Calculated properties

Q: What does LDA give for orthorhombic Ni₃MnSc₂ (space group Cmmm, No. 65)?
A: The electronic DOS in a window of about ±0.2 eV centered on the Fermi energy is 0.750 states/eV per atom, the spin polarisation in the vicinity of the Fermi level is -25.53 % and the maximum atom-resolved spin moment is 3.200 Bohr magnetons.

Q: What does PBEsol give for SnSe3 (space group P4/nmm) (remark: doubtful: it relaxed to a cell whose proportions differ from the given one's by over 8%)?
A: The C33 is 38.81 GPa, the C44 is 3.56 GPa and the ν (Hill average) is 0.365.

Q: What does r2SCAN give for tetragonal AlAuS₂ (space group P4₂/m, No. 84)?
A: The E_form is -0.80 eV per atom.

Q: What does PBEsol give for trigonal Cu₂SrGeSb₂ (space group P3̄m1, No. 164) ((0001) biaxial strain, ε = -2%)?
A: The mean atomic volume is 21.5 A^3/atom.

Task: estimate the PBEsol result for monoclinic BiLaBa₂O₆ (space group C2/m, No. 12).
Answer: mean atomic volume 16.7 A^3/atom

Q: What does PBEsol give for Y2AuIr (space group Fm-3m)?
A: The E_form is -0.81 eV per atom.

Task: estimate the r2SCAN result for Sc3GaAl2N6 (space group Cm) (+0.8% uniaxial strain along [001]).
Answer: longest Sc–neighbour distance in the first coordination sphere 2.476 angstrom and average lateral strain -0.181 %

Task: estimate the HSE06 result for monoclinic MnCu₄Si₂S₇ (space group C2, No. 5).
Answer: maximum atom-resolved spin moment 4.463 Bohr magnetons